r2SCAN+rVV10 predicts that tetragonal Rb<sub>2</sub>AgAuBr<sub>6</sub> (space group I4/mmm, tetragonal) has an electric field gradient (EFG) V<sub>zz</sub> at rubidium nuclei of 0.73 ×10²¹ V/m², an EFG asymmetry (Rb) of 0.00, a magnitude of e²qQ/h at the Rb site of 2.37 MHz, a highest zero-field quadrupole resonance frequency of the Rb nuclei of 1.18 MHz, an electric field gradient (EFG) V<sub>zz</sub> at silver nuclei of -12.4 ×10²¹ V/m² and an EFG asymmetry (Ag) of 0.00. r2SCAN predicts that orthorhombic Au<sub>2</sub>Zn<sub>3</sub>Ga (space group Pmc2<sub>1</sub>, orthorhombic) has an unscreened intraband plasma energy of 5.89 eV, a smallest principal value of unscreened ħω_p of 5.18 eV, a lowest-energy plasmon of 12.50 eV, a negative of the ratio of the real to the imaginary part of the permittivity at 633 nm of 1.0, a fraction of incident sunlight absorbed by an opaque specimen of 21 % and a light transmittance τ<sub>v</sub> of a 10 nm layer of 18 %.